Calculated properties

According to B3LYP-D4/C-PCM, the first intermediate in the aqueous oxidation of the Ga-As bond of Ga(OH)2(H2O)-AsH2 (a cluster model of GaAs) by HO2⁻ (3 further explicit waters, etchant at 1 mol/L, multistep oxidation; at this point: with the bond whole and no new group other than water on the metal after the oxidant has split) has a Ga(central)–As(leaving) bond length of 2.495 angstrom. According to B3LYP-D4/C-PCM, the first transition state in the aqueous cleavage of the Ga-As bond of Ga(OH)2(H2O)-AsH2 (a cluster model of GaAs) by acid hydrolysis with H3O⁺ (2 further explicit waters, etchant at 1 mol/L, hydrolysis; at this point: 3 H transfers) has a Ga(central)–As(leaving) bond length of 2.425 angstrom and a magnitude of the imaginary wavenumber of 1050 cm-1. According to B3LYP-D4/C-PCM, the second transition state in the aqueous cleavage of the Ga-As bond of GaCl2(H2O)-AsH2 (a cluster model of GaAs) by HBr (3 further explicit waters, etchant at 1 mol/L, its parts already together, a path on which the metal first binds the new group; at this point: Ga-Br forms) has a Ga(central)–As(leaving) bond length of 2.528 angstrom, a magnitude of the imaginary wavenumber of 38 cm-1, a length of the partially formed Ga-Br bond of 2.689 angstrom and a ∠(forming bond, bond to LG) of 83 deg. At the B3LYP-D4/C-PCM level, the first intermediate in the aqueous cleavage of the Ga-As bond of Ga(OH)2(H2O)-AsH2 (a cluster model of GaAs) by HF2⁻ (3 further explicit waters, etchant at 1 mol/L, a path on which the metal first binds the new group; at this point: with the bond whole and a new group other than water on the metal) shows a Ga(central)–As(leaving) bond length of 2.422 angstrom, a new Ga–F bond length of 1.864 angstrom and a bond angle between the newly attached and departing groups of 113 deg. According to B3LYP-D4/C-PCM, the third activated complex of the reaction in which H3PO4 splits the gallium–arsenic bond of Ga(OH)2(H2O)-AsH2 (a cluster mimicking GaAs) in aqueous solution (3 further explicit waters, etchant at 1 mol/L, a path on which the metal first binds the new group; at this point: Ga-As breaks) has a Ga(central)–As(leaving) bond length of 2.962 angstrom and a magnitude of the imaginary wavenumber of 36 cm-1. At the B3LYP-D4/C-PCM level, the first intermediate (IM1) of the aqueous Ga(OH)2(H2O)-AsH2 + H3PO4 reaction (Ga–As cleavage, GaAs cluster model) (1 further explicit water, etchant at 1 mol/L, a path on which the metal first binds the new group; at this point: with the bond whole and a new group other than water on the metal) shows a Ga(central)–As(leaving) bond length of 2.410 angstrom. According to B3LYP-D4/C-PCM, the third transition state in the aqueous oxidation of the Ga-As bond of Ga(OH)2(H2O)-AsH2 (a cluster model of GaAs) by HO2⁻ (3 further explicit waters, etchant at 1 mol/L, multistep oxidation; at this point: Ga-As breaks and 2 H transfers) has a Ga(central)–As(leaving) bond length of 2.593 angstrom and a magnitude of the imaginary wavenumber of 201 cm-1. At the B3LYP-D4/C-PCM level, transition state 1 in the aqueous-phase Ga–As scission of the GaAs model cluster GaCl2(H2O)-AsH2 by HBr (3 further explicit waters, etchant at 1 mol/L, its parts already together, a path on which the metal first binds the new group; at this point: H transfer) shows a Ga(central)–As(leaving) bond length of 2.428 angstrom and a magnitude of the imaginary wavenumber of 1009 cm-1. At the B3LYP-D4/C-PCM level, the first intermediate (IM1) of the aqueous GaCl2(H2O)-AsH2 + H3PO4 reaction (Ga–As cleavage, GaAs cluster model) (3 further explicit waters, etchant at 1 mol/L, a path on which the metal first binds the new group; at this point: with the bond whole and a new group other than water on the metal) shows a Ga(central)–As(leaving) bond length of 2.423 angstrom. According to B3LYP-D4/C-PCM, the third activated complex of the reaction in which H2SO4 splits the gallium–arsenic bond of Ga(OH)2(H2O)-AsH2 (a cluster mimicking GaAs) in aqueous solution (3 further explicit waters, etchant at 1 mol/L, its parts already together, a path on which the metal first binds the new group; at this point: Ga-As breaks) has a Ga(central)–As(leaving) bond length of 3.273 angstrom and a magnitude of the imaginary wavenumber of 49 cm-1. At the B3LYP-D4/C-PCM level, the second transition state in the aqueous cleavage of the Ga-As bond of Ga(OH)2(H2O)-AsH2 (a cluster model of GaAs) by H3PO4 (2 further explicit waters, etchant at 1 mol/L, a path on which the metal first binds the new group; at this point: 2 H transfers) shows a Ga(central)–As(leaving) bond length of 2.420 angstrom and a magnitude of the imaginary wavenumber of 1025 cm-1. At the B3LYP-D4/C-PCM level, the first intermediate (IM1) of the aqueous Ga(OH)2(H2O)-AsH2 + HBr reaction (Ga–As cleavage, GaAs cluster model) (3 further explicit waters, etchant at 1 mol/L, its parts already together, a path on which the metal first binds the new group; at this point: with the bond whole and a new group other than water on the metal) shows a Ga(central)–As(leaving) bond length of 2.428 angstrom, a new Ga–Br bond length of 2.409 angstrom and a bond angle between the newly attached and departing groups of 117 deg.